First-principles data

| Compound | Space group | System | Functional | Remark | Result |
|---|---|---|---|---|---|
| Ti₂ZnAl | P4/mmm | neutral V_Ti defect, cell size N_atoms = 32 | TM | - | density of states within about 0.4 eV of the Fermi level 0.927 states/eV per atom |
| Zr₂ZnSi | Amm2 | - | PBEsol | - | density of states within about 0.4 eV of the Fermi level 0.667 states/eV per atom |
| Ti₈CN₄ | R-3m | neutral Arᵢ defect, cell size N_atoms = 26 | r²SCAN | - | density of states within about 0.4 eV of the Fermi level 0.531 states/eV per atom |
| PdCoNiAuIn₆ | Pm | - | vdW-DF-cx | - | density of states within about 0.4 eV of the Fermi level 0.393 states/eV per atom |
| Mg₂Au | Pnma | neutral Au_Mg defect (site 2 of 2), cell size N_atoms = 24 | HSE06 | - | density of states within about 0.4 eV of the Fermi level 0.283 states/eV per atom |
| La3Pt2 | R-3 | neutral La vacancy (5-fold site), 30-atom cell | HSE06 | doubtful: a label or description may not fit the structure that was computed | density of states within about 0.4 eV of the Fermi level 0.724 states/eV per atom |
| Nb5PdSe8 | P1 | close pair | r²SCAN | - | density of states within about 0.4 eV of the Fermi level 0.459 states/eV per atom; interaction energy of the pair (negative for attraction) 0.280 eV |
| Ca2Au2PSb | P3m1 | neutral Ca vacancy (site 2 of 2), 24-atom cell | r²SCAN | doubtful | density of states within about 0.4 eV of the Fermi level 0.263 states/eV per atom |
| IrAl3 | Pnma | - | BEEF-vdW | - | density of states within about 0.4 eV of the Fermi level 0.261 states/eV per atom |
| Ba₂IrO₄ | I4/mmm | - | LDA | - | density of states within about 0.4 eV of the Fermi level 0.482 states/eV per atom |
| Rh₃P₂ | C222 | S_P defect, 1 in every 12 substituted | r²SCAN | - | density of states within about 0.4 eV of the Fermi level 0.479 states/eV per atom |
| Ta₄Nb₂MoWCo₄ | Amm2 | - | optPBE-vdW | - | density of states within about 0.4 eV of the Fermi level 0.950 states/eV per atom |
| Rh₂Sb | Pnma | - | HSE06 | - | density of states within about 0.4 eV of the Fermi level 0.476 states/eV per atom |
| Ta₄W₃Mo₄ | C2/m | neutral Ta_Mo defect (next to 3 Mo, 2 Ta and 3 W), cell size N_atoms = 44 | r²SCAN+D3(BJ)-ATM | - | density of states within about 0.4 eV of the Fermi level 0.540 states/eV per atom |
| TaNi₅ | Cmmm | Sc_Ta defect, 1 in every 6 substituted | BEEF-vdW | - | density of states within about 0.4 eV of the Fermi level 0.945 states/eV per atom |
| A15 V₃Pt | Pm-3n | Sn_Pt defect, 1 in every 8 substituted | HSE12s | - | density of states within about 0.4 eV of the Fermi level 0.657 states/eV per atom |
| Ti₃ZnAl | C2/c | - | HSE06 | - | density of states within about 0.4 eV of the Fermi level 0.644 states/eV per atom |
| BaLaTi2O6 | P4/mmm | - | PBEsol | - | density of states within about 0.4 eV of the Fermi level 0.264 states/eV per atom |
| NbW₃Se₇Te | P3m1 | - | GFN1-xTB (tight binding) | - | density of states within about 0.4 eV of the Fermi level 0.360 states/eV per atom |
| TiCr2 | Fd-3m | Lu substituting for Ti, 1 in 8 | r²SCAN+rVV10+SOC | - | density of states within about 0.4 eV of the Fermi level 0.680 states/eV per atom |
| V2Pd9Al | P4/mmm | Ta substituting for V, 1 in 8 | r²SCAN | - | density of states within about 0.4 eV of the Fermi level 0.696 states/eV per atom; spin polarisation near the Fermi level 39.31 %; net spin moment of the cell 8.695 μB; largest spin moment on one atom 1.669 μB |
| Pd2F5 | P-1 | neutral F vacancy (site 3 of 5), 28-atom cell | PBEsol | - | density of states within about 0.4 eV of the Fermi level 0.537 states/eV per atom |
| Nb₂Pd₉Bi | P4/mmm | Ta_Nb defect, 1 in every 4 substituted | r²SCAN-L | - | density of states within about 0.4 eV of the Fermi level 0.691 states/eV per atom |
| MoCr₄Ir | F-43m | neutral Ir_Cr defect, cell size N_atoms = 24 | SCAN | - | density of states within about 0.4 eV of the Fermi level 0.844 states/eV per atom |
| Sc₄CNSe₂ | P2/m | - | PBEsol | - | density of states within about 0.4 eV of the Fermi level 0.274 states/eV per atom |
| VMo₂TaS₈ | Pmm2 | Bi_Mo defect (site 2 of 2), 1 in every 4 substituted | r²SCAN | doubtful: the cells may be in different spin or electronic states, so their differences needn't come from the stated change | density of states within about 0.4 eV of the Fermi level 0.382 states/eV per atom |
| AlB2-type titanium diboride | - | Bi_Ti defect, 1 in every 8 substituted | optB88-vdW | - | density of states within about 0.4 eV of the Fermi level 0.231 states/eV per atom |
| RuRhPt2Al4 | P4mm | Au substituting for Ru, 1 in 4 | PBEsol | - | density of states within about 0.4 eV of the Fermi level 0.342 states/eV per atom |
| Ti6Rh7Al16 | Fm-3m | Ni substituting for Rh (site 1 of 2), 1 in 7 | BEEF-vdW | - | density of states within about 0.4 eV of the Fermi level 0.518 states/eV per atom |
| Ba₆PtNi | P-31c | Co_Pt defect, 1 in every 4 substituted | PBEsol | - | density of states within about 0.4 eV of the Fermi level 0.891 states/eV per atom |
| Sc₂AuAg₃ | P4mm | Cd_Ag defect (next to 5 Ag and 5 Sc), 1 in every 12 substituted | r²SCAN-L | - | density of states within about 0.4 eV of the Fermi level 0.389 states/eV per atom |
| Co₂PdNi₂ | R3m | - | r²SCAN | - | density of states within about 0.4 eV of the Fermi level 1.018 states/eV per atom; spin polarisation near the Fermi level -71.62 %; largest spin moment on one atom 1.998 μB |